Computed values

* thermal atomic layer deposition of Rh on Rh(111) from Rh(acac)(CO)<sub>2</sub> and CH<sub>3</sub>CH(CH<sub>3</sub>)OH, with the metal precursor dosed first, doses: 10 Pa for 2 s then 100 Pa for 10 s, with 5 s purges, acac: acetylacetonate: a mean-field microkinetic model on r2SCAN+rVV10//rev-vdW-DF2 (worse than guessing on published processes) (remark: this model missed its lab check; the model has no sink for the precursor's carbon, so any that stays limits growth; saturation is unsure, as dense layers rebuild the surface; the slab's lower magnetic state isn't used; unlimited, CVD-like growth from an endless supply of gas, with solid C favoured) net growth per cycle (GPC) of Rh at 300 °C 0.42 atoms/nm², net growth per cycle (GPC) of Rh at 400 °C 14 atoms/nm²